GGA-PBEsol predicts that TaMoCN in P-6m2 has a cell parameter a of 3.614 Å and a unit-cell edge length c of 4.282 Å.
DFT-LDA gives a two-dimensional (2D) nanosheet of Sn2SSe in Amm2 (4-layer stack) (remark: doubtful) a calculated minimum vertical band gap of 0.414 eV.
r2SCAN meta-GGA gives a neutral missing magnesium atom in MgZn3O4 in Pmm2 (biaxially strained by -1% in the (001) plane, cell of 32 atoms) a M_tot per cell of 2 μB and a largest atomic spin magnetic moment of 0.286 μB.
r2SCAN meta-GGA gives Mo substituting for Hf in Ta2Hf2CN3 in P-6m2 (1 in 8) a cell parameter a of 3.137 Å, a unit-cell edge length c of 10.64 Å, a doped-site bond distance d_avg, averaged over the 6 nearest neighbours of 2.302 Å and a ΔV_atom/V_atom of -0.663 %.
GGA-PBE predicts that a (001) slab of AgAl3 in C2/m (film thickness 14.4 Å) has an E_vac − EF of 3.88 eV.
GGA-PBE gives a (110) slab of HfZrZn2 in P4mm (film thickness 8.7 Å) a surface energy per unit area of 1.45 J/m².
PET-MAD-S 1.6 (machine-learned potential) predicts that CuAl5 in Cmmm has a wavenumber of the lowest-lying optical phonon at the Brillouin zone centre (negative if imaginary) of 97.18 cm⁻¹.
rev-vdW-DF2 gives a sheet of Mo2S3Se in Cm (1 layer) a hole effective mass (harmonic mean over directions) of 0.621 mₑ.
GGA-PBE predicts that Hf3GeSi4O16 in P1 (remark: doubtful: it includes the strain energy of another functional's geometry) has a ΔE_mix vs. P21 HfSiO4 and P21 GeSiO4 of -2.613 meV per atom.
r2SCAN meta-GGA predicts that a (11-20) slab of IrAl3 in R-3m (film thickness 4.3 Å) (remark: doubtful) has a mean density of states in a window of roughly ±0.2 eV centred on EF of 0.617 states/eV per atom.
GGA-PBE predicts that a (11-20) slab of BaCuP in P63/mmc (film thickness 8.2 Å) has an EA of 2.12 eV.
DFT-LDA gives a lutetium atom occupying a scandium lattice site in cubic Laves phase ScIr2 (1 of 8 replaced) a mean density of states in a window of roughly ±0.4 eV centred on EF of 0.795 states/eV per atom.
DFT-LDA predicts that FeWCoNi in Cmme has a cell volume per atom of 11.2 A^3/atom.
DFT-LDA predicts that Ti3GaAl2 in P2/m (remark: doubtful: it includes the strain energy of another functional's geometry) has a formation energy per atom of -0.44 eV atom⁻¹.
HSE06@PBE predicts that a (010) slab of Ga2GeSiO7 in Cm (film thickness 4.1 Å) has an ionization potential of 7.49 eV.
As measured, undoped SnO2 (P42/mnm) has a band gap of 3.5 eV (approximate). HSE06@PBE gives a neutral fluorine interstitial defect in rutile SnO2 (supercell size: 24 atoms) a calculated widest DOS gap near the Fermi level EF of 1.821 eV, a calculated HOMO-LUMO energy gap ΔEHL of 1.821 eV, a M_tot per cell of 1 μB and a largest atomic spin magnetic moment of 0.279 μB.